Simulation summary

AgYSi in Pnma, no. 62, (1 0 0) facet, t_film = 14.1 Å / LDA (remark: doubtful: it includes the strain energy of another functional's geometry) / surface energy 1.6 J/m²
PtFe2Mn in I4/mmm, no. 139, (1 0 0) facet, t_film = 3.6 Å / PBEsol (remark: not the ground state) / surface energy 2.3 J/m²
CoNb in Pnma, no. 62, (0 0 1) facet, t_film = 10.0 Å / HISS (remark: doubtful: it includes the strain energy of another functional's geometry) / surface energy 2.7 J/m²
VCrFe2 in F-43m, (110) surface, 6.0 Å film / AM05 (remark: doubtful: it includes the strain energy of another functional's geometry) / surface energy 3.2 J/m²
Cu3Ag2Pt in Pmmm, no. 47, (1 1 0) facet, t_film = 4.4 Å / HSE06 (remark: doubtful: it includes the strain energy of another functional's geometry) / surface energy 1.1 J/m²
RuY3Ba in Pmma, no. 51, (0 0 1) facet, t_film = 13.3 Å / HSE06 (remark: doubtful: it includes the strain energy of another functional's geometry) / surface energy 0.5 J/m²
Ta2HfGe2 in P4/mbm, no. 127, (1 0 0) facet, t_film = 10.4 Å / r2SCAN+SOC (remark: doubtful: it includes the strain energy of another functional's geometry) / surface energy 2.4 J/m²
Cs2AgCl7 in I4/mmm, (010) surface, 3.8 Å film / PBEsol+D3(BJ) (remark: doubtful: it includes the strain energy of another functional's geometry) / surface energy 0.2 J/m²
SnCu2SSe2 in Cmc21, no. 36, (1 1 0) facet, t_film = 5.9 Å / optPBE-vdW (remark: doubtful: it includes the strain energy of another functional's geometry) / surface energy 0.4 J/m²
Pd3Ti2 in Cmcm, no. 63, (1 0 0) facet, t_film = 14.1 Å / MEAM (force field) (remark: doubtful) / surface energy 2.0 J/m²
AlGa2BAs4 in R3m, no. 160, (11-20) facet, t_film = 3.9 Å / BEEF-vdW (remark: doubtful: it includes the strain energy of another functional's geometry) / surface energy 0.4 J/m²
CoRu2 in P-6m2, no. 187, (11-20) facet, t_film = 7.9 Å / HSE06 (remark: doubtful: it includes the strain energy of another functional's geometry) / surface energy 2.5 J/m²
Hg2Cd2STe3 in Cm, no. 8, (0 1 0) facet, t_film = 11.2 Å / r2SCAN+D3(BJ) (remark: doubtful: it includes the strain energy of another functional's geometry) / surface energy 0.3 J/m²
HgNa2K2As2 in R-3m, no. 166, (11-20) facet, t_film = 13.3 Å / HSE06 / surface energy 0.3 J/m²
TlCs2Cl5 in I4mm, no. 107, (1 0 0) facet, t_film = 11.6 Å / r²SCAN / surface energy 0.1 J/m²
gallium(III) arsenate in C2221, no. 20, (1 1 0) facet, t_film = 10.0 Å / MACE-MPA-0+D3(BJ) (machine-learned potential) / surface energy 0.8 J/m²
MAX-phase GaV2C, (10-10) facet, t_film = 7.5 Å / PET-OMat-S (machine-learned potential) / surface energy 2.8 J/m²
Ga2SiS in I-42d, no. 122, (1 1 0) facet, t_film = 5.9 Å / r²SCAN / surface energy 0.8 J/m²
PtK2Sb2 in Cmcm, no. 63, (1 0 0) facet, t_film = 13.8 Å / r²SCAN / surface energy 0.2 J/m²
SnIn2Au3 in P21/m, no. 11, (0 1 0) facet, t_film = 3.8 Å / rev-vdW-DF2 (remark: doubtful: it includes the strain energy of another functional's geometry) / surface energy 0.6 J/m²
MoNb5Ti2 in I4/mmm, no. 139, (1 0 0) facet, t_film = 4.6 Å / r²SCAN / surface energy 2.2 J/m²
AgMg3Ca2 in P63/mmc, no. 194, (10-10) facet, t_film = 15.8 Å / HSE06 (remark: doubtful: it includes the strain energy of another functional's geometry) / surface energy 0.7 J/m²
Li2TeS3 in P21/c, no. 14, (0 0 1) facet, t_film = 11.5 Å / PBEsol / surface energy 0.3 J/m²
CdMg4Te5 in R3m, no. 160, (11-20) facet, t_film = 6.8 Å / r²SCAN / surface energy 0.4 J/m²